LDA run on non-polar orthorhombic (Pbcn) Hf0.75Zr0.25O2 with Ti on 6.25% of the cation sites, stress-free, one quasi-random Hf23Zr7Ti2O64 cell (remark: not checked against measurements) finished: energy relative to the polar Pca21 phase = 109.3 meV per formula unit